RPBE on r2SCAN geometries run on dimolybdenum carbide [Pbcn], Rh diffusion by exchange with a vacancy, Mo-site substitution plus Mo vacancy, a < c < b cell convention (remark: not checked against measurements) finished: vacancy–solute binding energy, positive for attraction = 0.42 eV
PBEsol on r2SCAN geometries run on diniobium nitride [P3̄1m], Os diffusion by exchange with a vacancy, Nb-site substitutional–vacancy pair, vacancy also on the Nb site (remark: not checked against measurements) finished: vacancy–solute binding energy, positive for attraction = 0.52 eV
DFT-r2SCAN run on Ni₂Al₃ [P3̄m1], Ta diffusion by exchange with a vacancy, Al-site substitutional–vacancy pair, vacancy also on the Al site (remark: not checked against measurements) finished: vacancy–solute binding energy, positive for attraction = 0.31 eV
PBEsol on r2SCAN geometries run on TiTaN₂ [I4₁/amd], Ge diffusion by exchange with a vacancy, ordered alloy, substitutional on the N site, paired with a N vacancy (remark: not checked against measurements) finished: vacancy–solute binding energy, positive for attraction = 0.72 eV